- ScYRb2S4, (11-20) slab, thickness ≈ 8 Å, Na substituted for the outermost Rb: MS0 electron affinity 1.68 eV
- Y5Ge3 (Fmmm), Zn_Ge (9-fold site), 1 out of 12: DFT-PBEsol density of states within about 0.4 eV of the Fermi level 1.048 states/eV per atom
- BaCu4P2 (C2/m), As substituting for P, 1 in 10: DFT-r2SCAN substitution energy 0.24 eV
- AuMg2Sr (Cmcm), La_Sr, 1 out of 8: DFT-r2SCAN lattice constant a 4.427 Å, lattice constant b 11.24 Å, lattice constant c 8.350 Å, mean distance from the doped site to its 13 nearest neighbours 3.511 Å, change in volume per atom -1.071 %
- Ir3Cu4Al3 (P2/m), (100) surface, 5.6 Å film: vdW-DF-C09 density of states within about 0.2 eV of the Fermi level 0.492 states/eV per atom
- ZnNaAsO4 (100) surface (I-4), slab thickness = 12.8 Å: DFT-HSE06 calculated smallest direct gap 4.406 eV
- V2MgO4 (I4_1/amd), Cd_V, 1 out of 8: DFT-PBEsol density of states within about 0.4 eV of the Fermi level 0.580 states/eV per atom, spin polarisation near the Fermi level 0.14 %, net spin moment of the cell 1.256 μB, largest spin moment on one atom 1.314 μB
- CoTiGe (Pnma): DFT-PBEsol density of states within about 0.4 eV of the Fermi level 0.769 states/eV per atom
- Al5Co4Fe (110) surface (P4/mmm), slab thickness = 6.0 Å: DFT-PBEsol net magnetic moment 0.23 μB/atom
- In4Ga2As3Sb3 (P1), Zn substituting for Ga (next to 1 As and 3 Sb), 1 in 6: DFT-HSE06 calculated gap between filled and empty levels 0.000 eV
- Zn2SnCdTe4 (I-4), Ga_Cd, 1 out of 4: PBE0 largest spin moment on one atom 0.225 μB
- Mo5Nb6Ge (Immm): PET-OMat-S (machine-learned potential) bulk modulus 199 GPa
- Ga2In2PAs3 (P-4m2), neutral P_In, vs. pure elements, 32 atoms/cell: MACE-MPA-0 (machine-learned potential) formation energy 1.65 eV
- Al6Rh5Ir (C2/m), Ge_Al (next to 2 Ir and 6 Rh), 1 out of 18: BEEF-vdW (remark: doubtful: it includes the strain energy of another functional's geometry) substitution energy 1.96 eV
- GaCaBa (101) surface (P4/nmm), slab thickness = 4.3 Å: DFT-r2SCAN density of states within about 0.2 eV of the Fermi level 1.492 states/eV per atom
- TiTl2LiCl6 (10-10) surface (P-3m1), slab thickness = 5.9 Å: DFT-PBEsol density of states within about 0.2 eV of the Fermi level 0.579 states/eV per atom, spin polarisation near the Fermi level 99.99 %, largest spin moment on one atom 0.802 μB